{"compound": "Zr2SnPtS8", "space_group": "C2/m, no. 12", "method": "MACE-MPA-0 (machine-learned potential)", "remark": "doubtful: it includes the strain energy of another functional's geometry", "energy of mixing from ZrPtS4 and ZrSnS4 in the P2/m structure [meV/atom]": 5.541}